| compound | space group | case | functional | remark | result |
|---|---|---|---|---|---|
| nickel monosilicide | Pnma | defect complex of Ge_Si with off-centre C_Ni, MnP prototype, 96-site cell, d_pair = 4.18 Å, d_sites = 3.48 Å, no host atom neighboring both defects, C adjacent to 4 Si + 1 Ni | PBEsol on rescaled r2SCAN geometries | not checked against measurements; may include binding to the vacancy beside C | binding energy (positive for attraction) -0.015 eV |
| Ru | P63/mmc | Al-B pair (Al on Ru's site and interstitial B), 96-site supercell, 3.31 Å apart, sharing 3 host neighbours, B beside 6 Ru | PBEsol on rescaled r2SCAN geometries | not checked against measurements; the interaction reaches far, so further shells and periodic images may matter | binding energy (positive for attraction) 0.131 eV |
| Mo | Im-3m | Al-B pair (Al on Mo's site and interstitial B), 108-site supercell, 4.77 Å apart, sharing 1 host neighbour, B beside 6 Mo | RPBE on rescaled r2SCAN geometries | not checked against measurements; too high if a lone guest has a lower form; the interaction reaches far, so further shells and periodic images may matter | binding energy (positive for attraction) 0.324 eV |
| copper | Fm-3m | pair of substitutional Ta and S atoms on the Cu sublattice, 108 sites, pair separation 3.94 Å, site-to-site distance 3.57 Å, zero shared host neighbours | RPBE on rescaled r2SCAN geometries | the same calculation in r2SCAN missed its lab check on indium's pairs in Cu and Ag; the interaction reaches far, so further shells and periodic images may matter | binding energy (positive for attraction) -0.102 eV |
| Rh | Fm-3m | Cl-O pair (Cl on Rh's site and interstitial O), 108-site supercell | PBEsol on rescaled r2SCAN geometries | not checked against measurements; the interaction reaches far, so further shells and periodic images may matter | Eb of the most stable configuration found (Eb > 0 for attraction) 1.112 eV |
| one Cr atom on free-standing monolayer 1H-MoS2 with one S vacancy in the upper face, at 4% biaxial tension | - | - | rev-vdW-DF2 on r2SCAN+rVV10 geometries | the same calculation in r2SCAN+rVV10 missed its lab check | binding strength at the deepest site, measured from the isolated atom (positive if bound) 3.16 eV; energy of the lowest-energy site referenced to the adatom on the pristine sheet -1.37 eV |
| one Ta atom adsorbed on 2% biaxially tensile-strained free-standing monolayer h-BN with a single B vacancy | - | - | RPBE on r2SCAN+rVV10 geometries | the same calculation in r2SCAN+rVV10 missed its lab check | binding strength at the deepest site, measured from the isolated atom (positive if bound) 10.87 eV; energy of the transition state for crossing the sheet, with the free atom as zero -10.06 eV; energy of the lowest-energy site referenced to the adatom on the pristine sheet -10.72 eV; energy difference between the penetration transition state and an adatom on the pristine sheet, positive if the transition state is higher -9.91 eV |
| cobalt | Fm-3m | C-O interstitial pair, 108-site cell, pair separation 4.31 Å, no common host neighbours, C with 6 and O with 6 Co neighbours | PBEsol on rescaled r2SCAN geometries | not checked against measurements | binding energy (positive for attraction) -0.047 eV |
| Al | Fm-3m | N-S pair (interstitial N and S off-centre on a vacant Al site), 108-site supercell, 4.54 Å apart, sharing no host neighbours, N beside 4 Al, S beside 3 Al | PBEsol on rescaled r2SCAN geometries | not checked against measurements; may include binding to the vacancy beside S; may not be converged with the k-mesh | binding energy (positive for attraction) 0.077 eV |
| single Re atom on freestanding monolayer 1H-WSe2 with one W and three adjacent Se atoms removed from the upper face | - | - | r2SCAN+rVV10 | this method missed its lab check | binding strength at the deepest site, measured from the isolated atom (positive if bound) 7.90 eV; E_f at the lowest-energy site (μ_Re = bulk Re) 0.06 eV; energy of the lowest-energy site referenced to the adatom on the pristine sheet -7.08 eV |
| single Sr atom on suspended single-layer GaSe with one V_Se in the top face | - | - | r2SCAN+rVV10 | this method missed its lab check | binding strength at the deepest site, measured from the isolated atom (positive if bound) 3.20 eV; energy of the transition state for crossing the sheet, with the free atom as zero -1.55 eV; E_f at the lowest-energy site (μ_Sr = bulk Sr) -1.22 eV; E_f of the penetration transition state (μ_Sr = bulk Sr) 0.43 eV; energy of the lowest-energy site referenced to the adatom on the pristine sheet -1.46 eV; energy difference between the penetration transition state and an adatom on the pristine sheet, positive if the transition state is higher 0.19 eV |